crystal	symmetry	case	method	remark	result
amorphous InGaZnO4	-	O atom (bonded to 2 In and 1 Ga at 1.83 to 2.18 Å), defect-free, quenched sample 8	HSE06 on r2SCAN geometries	such values missed their lab check; a learned potential made the glass	C_Q (e²qQ/h) of ¹⁷O 5.93 MHz
surface step Al(C2H5)3* + CoCl2* → Al(C2H5)3Cl* + CoCl* on the Al/Co-terminated (110) face of CoAl	-	-	optB88-vdW//rev-vdW-DF2	the same calculation in rev-vdW-DF2 missed its lab check; only an estimate, as no saddle converged; the top lies below the separated reactants or products	energy barrier measured from the isolated adsorbed reactants -0.01 eV
gaseous CoI(CO)2	-	name: dicarbonyliodocobalt	B2GP-PLYP-D3(BJ)//ωB97X-D3(BJ)	not checked against measurements; probably a little low, as the bonds to iodine come out too short	electron affinity (vertical) 1.01 eV; vertical electron detachment energy of the anion 1.65 eV
gas-phase dissociative electron attachment e⁻ + IrMe → Ir + CH3⁻	-	-	PBE0-D3(BJ)//ωB97X-D3(BJ)	not checked against measurements	thermochemical reaction threshold ΔE(0 K) 2.84 eV
clean RuAl(110) surface	-	I atom (bonded to 2 Ru of the surface; one of 3 alike) of reacted SiI4 (split into ISi (on Ru) and 3 × I (on Ru)), at a coverage of 1.00/nm²	r2SCAN ΔSCF on r2SCAN+rVV10 geometries	its lab check passed, but had no case like this; other products may be lower	binding energy of the I 3d5/2 photoemission line (zero at the Fermi level, calibrated using one measured line) 619.60 eV
aqueous species Cu(OH)4⁻	-	square-planar coordination, spin singlet	B3LYP-D4/C-PCM with no outer waters	-	bond length r(O-H) at the H bearing the most positive charge 0.970 angstrom; ZPVE 139.3 kJ mol⁻¹; harmonic frequency of the symmetric copper–ligand stretching mode 529 cm^-1; coordination number of Cu 4
the second transition state in the aqueous cleavage of the Si-H bond of SiH2(GeH3)-H (a cluster model of SiGe) by HF2⁻	-	3 further explicit waters, etchant at 1 mol/L, associative path; at this point: Si-H breaks and H transfer	ωB97M-V/SMD//B3LYP-D4	-	Si-H WBO (bond to leaving group) 0.38; IAO atomic charge at the Si centre 0.77 e; charge of the departing H atom in the intrinsic atomic orbital basis -0.27 e
Ru2Si	Pnma, no. 62	free-standing wire, 0.43 nm across and running along [100],, 6 atoms per unit cell, composition Ru4Si2	RPBE on rescaled r2SCAN geometries	not checked against measurements	energy ΔE above the bulk crystalline phase (T = 0 K) 1.770 eV per atom; excess energy per unit nominal surface area at 0 K 2.32 J/m²
thermal ALD of RuSi on Ru/Si-terminated CsCl-type RuSi(110) from Ru(chd)(CO)3, then SiH4, then H2	-	doses: 10 Pa for 2 s then 100 Pa for 10 s then 100 Pa for 10 s, with 5 s purges, chd: 1,3-cyclohexadiene	a mean-field microkinetic model on RPBE//rev-vdW-DF2 (worse than guessing on published processes)	this model missed its lab check; growth from the precursor alone may be false; the model has no sink for the precursor's carbon, so any that stays limits growth; no growth of RuSi; that may be false, as this functional puts deposition too far uphill	net number of Ru atoms deposited per unit area per cycle at 100 °C 0.00 atoms/nm²; net number of Si atoms deposited per unit area per cycle at 100 °C 0.00 atoms/nm²; net number of Ru atoms deposited per unit area per cycle at 200 °C 0.00 atoms/nm²; net number of Si atoms deposited per unit area per cycle at 200 °C 0.00 atoms/nm²; net number of Ru atoms deposited per unit area per cycle at 300 °C 0.00 atoms/nm²; net number of Si atoms deposited per unit area per cycle at 300 °C 0.00 atoms/nm²
the gas-phase dissociative electron attachment e⁻ + GaH3(PMe3) → GaH3⁻ + PMe3	-	-	ωB97M-V//ωB97X-D3(BJ)	not checked against measurements	thermochemical reaction threshold ΔE(0 K) 0.71 eV
B2H6 on clean monoclinic ZrO2(-111)	-	coverage 0.75 × 10¹⁴ cm⁻², molecular state	ωB97M-V//r2SCAN+rVV10	not checked against measurements; at best metastable, as a reacted form is lower in r2SCAN+rVV10	electronic adsorption energy ΔE_ads, exothermic negative -0.61 eV
methylated amorphous SiO2 (a model of SiOCH), with 2.8 Si-CH3 and 1.4 OH per nm²	-	reaction O-[C4H12NSi]* + Ru(acac)3 → O-Ru(acac)2* + [C4H12NSi]acac (Ru(acac)3 = tris(acetylacetonato)ruthenium) at a full inhibitor layer of bis(dimethylamino)dimethylsilane (bound by SiMe2(NMe2)2 + H* → SiC4H12N* + C2H7N; 0.7 per nm²), 1.45 nm² cell	r2SCAN+rVV10	one patch of a glass that a learned potential made; the slab may have a lower form	net Bader charge of the reacting Si atom at the TS 3.13 e; net Bader charge of the reacting Ru atom at the TS 1.68 e
baddeleyite-type HfO2	-	P_Hf center, relaxed off-site P configuration, -1 charge state	PBEsol	-	7th shortest P···O contact distance among O atoms adjacent to P or to its initial position 2.76 angstrom; P–O bond-stretching force constant (7th closest O atom among the neighbours of P and of its original site) -0.4 eV/Å²
hexagonal La2O3	P-3m1	Mn on La's site, net spin 3 μB at charge +1 and 4 μB at charge 0, in a metastable form at charge 0	DD-r2SCAN	one charge is never the lowest (negative U); from an extrapolated curve; such barriers missed their lab check, and real ones can be far lower	classical e⁻ capture barrier (CCD curve crossing, q_initial = +1) 0.89 eV
octafluorocyclobutane adsorbed on bare Ti(0001)	-	coverage 0.84 per nm², reacted: split into 6 × F (on Ti) and C4F2 (on Ti), 6 C-F bonds opened	r2SCAN+rVV10	this method missed its lab check; the slab's magnetism is unchecked; the slab's magnetism is probably much exaggerated; other products may be lower	reaction energy for chemisorption from the gas, with reaction at the surface (negative = exothermic) -21.23 eV
adsorbed BH3 on Mo(110) with preadsorbed (CH3)3CN at 1.7 per nm²	-	A = 1.75 nm²	optB88-vdW//rev-vdW-DF2	the same calculation in rev-vdW-DF2 missed its lab check on clean surfaces; the clean surface's cell may differ in width	E_ads − E_ads(clean surface), positive if weaker -0.05 eV